a-In-Zn-O (cation ratio In:Zn = 1:3), metal with a share of the trapped electrons at interstitial H (charge -1; with two electrons trapped on metals) by HSE06 ΔSCF on r2SCAN geometries (remark: not checked against measurements; a learned potential made the glass; most sites may ionize in a larger cell; some sites include a lasting rearrangement of the glass; most sites are probably less stable than at charge +1) → 1-standard-deviation spread of the Zn 2p XPS chemical shift over the 20 sites at which that atom is zinc 0.34 eV
amorphous In-Ga-Zn oxide (In:Ga:Zn = 1:2:1), nearest metal to an H on metal at an O vacancy holding one H (charge -1; with two electrons trapped on metals) by HSE06 ΔSCF on r2SCAN geometries (remark: not checked against measurements; a learned potential made the glass; some sites may ionize in a larger cell; some sites include a lasting rearrangement of the glass; most sites are probably less stable than at charge +1) → 1-standard-deviation spread of the Zn 2p XPS chemical shift over the 9 sites at which that atom is zinc 0.25 eV